tin lead selenide SnPb3Se4 (Cmmm), under biaxial strain of -0.75% in the (001) plane / GFN1-xTB (tight binding) / total energy per atom referenced to zero strain 1.553 meV atom⁻¹ / direction-averaged in-plane stress σip (positive for tension) -1.365 GPa
ordered Mg0.5Zn0.5SnO3 (R3) / hybrid DFT (HSE06) / calculated energy gap 3.77 eV
caesium silver iron chloride (Cs2AgFeCl6) (P4/mmm) / DFT (PBEsol) / magnetic moment per atom 0.45 μ_B/atom
epsilon-iron monosilicide (P213), uniaxial [001] strain of +0.8% / CHGNet 0.3.0 (machine-learned potential) / total energy per atom referenced to zero strain 0.153 meV atom⁻¹ / axial stress under uniaxial loading (tensile positive) 0.414 GPa